Computed values

Task: estimate the r2SCAN meta-GGA result for Mg₂Pt₂ZnIn in P4̄m2, No. 115 (external pressure of 2 GPa).
Answer: volume 19.4 Å³ per atom

Q: What does DFT (PBEsol) give for Fe₄Pt₄Ni in I4/mmm, No. 139 (external pressure of 16 GPa)?
A: The density of states within about 0.2 eV of the Fermi level is 1.053 states/eV per atom, the spin polarisation near the Fermi level is -30.85 % and the largest spin moment on one atom is 2.724 μB.

Q: What does DFT (PBEsol) give for Fe₅Si in P3̄m1, No. 164 (+1% isotropic strain within the (0001) plane)?
A: The strain normal to the (0001) plane is -0.599 %.

Q: What does Stillinger-Weber (force field) give for Cd₂ZnTe₃ in P3m1, No. 156?
A: The bulk modulus is 47 GPa.

Q: What does HSE06 hybrid DFT give for LaCoIr in Imma, No. 74 (external pressure of 20 GPa)?
A: The density of states within about 0.2 eV of the Fermi level is 0.287 states/eV per atom.

Q: What does PET-OMat-S (machine-learned potential) give for Mn₃Fe₂Pt in P3m1, No. 156 (remark: not the ground state)?
A: The volume is 11.8 Å³ per atom.

Task: estimate the DFT (PBEsol) result for Pd4InGa5 in Cm.
Answer: lattice constant a 12.86 Å, lattice constant b 4.265 Å, lattice constant c 7.409 Å, density 8.866 g/cm³, mean distance to the nearest neighbour 2.567 Å and β of the conventional cell 124.9 °

Q: What does PET-OMAD-S (machine-learned potential) give for Zr3TiAs4 in P3m1?
A: The bulk modulus is 121 GPa.

Q: What does PET-MAD-S 1.6 (machine-learned potential) give for Ti₂PSn in P6₃/mmc, No. 194?
A: The formation energy is -0.90 eV per atom.

Task: estimate the HSE06@PBE result for PbMgS₂ in P3m1, No. 156.
Answer: calculated band gap 1.83 eV

Task: estimate the PET-OMat-S (machine-learned potential) result for Zr₄CoRh₅Sn₄ in Pm, No. 6.
Answer: shear modulus (Hill average) 49.00 GPa, Young's modulus (Hill average) 132.2 GPa, Poisson's ratio (Hill average) 0.349, longitudinal speed of sound in a polycrystal 4.843 km/s, transverse speed of sound in a polycrystal 2.334 km/s and elastic Debye temperature 294.6 K

Task: estimate the r2SCAN meta-GGA result for Pd₆PbSb in C2/m, No. 12 (P4/mmm ordering).
Answer: density of states within about 0.4 eV of the Fermi level 0.420 states/eV per atom

Q: What does B1WC give for NiLi₂Mn₂O₆ in R3, No. 146?
A: The calculated band gap is 2.91 eV.

Task: estimate the LMBJ result for SnZrO₃ in Amm2, No. 38 (+0.5% isotropic strain within the (010) plane).
Answer: hole mass (harmonic mean over directions) 0.694 m_e

Q: What does DFT (PBEsol) give for TlInF₆ in R3̄, No. 148?
A: The volume is 15.3 Å³ per atom.

Q: What does r2SCAN+D3(BJ) give for CTe2 in Pbcn (+1.6% biaxial strain in the (001) plane, other dimensions held)?
A: The calculated smallest direct gap is 1.172 eV.

Q: What does DFT (PBEsol) give for Fe₂Pd₅Ni₃ in C2/m, No. 12?
A: The net magnetic moment is 0.97 μB per atom.

Q: What does r2SCAN+rVV10 give for Mo₃C₂ in P4/mbm, No. 127?
A: The formation energy is 0.23 eV per atom.
Experimentally, Mo3C2 (phase not stated) has a formation enthalpy of -64 kJ/mol.

Q: What does HISS give for Ag₂F₃ in R3̄c, No. 167 (initial symmetry R3̄) (remark: doubtful: the run may have ended in a false, metastable or unconverged electronic or spin state)?
A: The density of states within about 0.2 eV of the Fermi level is 0.298 states/eV per atom.

Q: What does DFT-LDA give for HfMo₂Se₂Te₄ in P3m1, No. 156 (in the TiMo₂Se₂Te₄ lattice)?
A: The density of states within about 0.2 eV of the Fermi level is 0.228 states/eV per atom.

Task: estimate the r2SCAN meta-GGA result for Al₄MnPd₅ in P4/mmm, No. 123 (remark: not the ground state).
Answer: density 8.023 g/cm³, mean distance to the nearest neighbour 2.631 Å, lattice constant a 3.048 Å, lattice constant c 15.48 Å and mean distance from the Al site to its first shell of neighbours 2.798 Å

Task: estimate the DD-r2SCANH result for Cs₆AgAuSe₂ in P6̄m2, No. 187.
Answer: calculated smallest direct gap 3.079 eV

Q: What does HSE12s give for rock-salt cobalt mononitride (remark: doubtful)?
A: The calculated smallest direct gap is 0.515 eV.

Task: estimate the PBEsol0 result for lithium metatantalate in Pnma, No. 62 (external pressure of 3 GPa).
Answer: calculated smallest direct gap 4.969 eV
As measured, LiTaO3 (R3c) at ambient pressure has a smallest direct gap of 4.9 eV (298 K).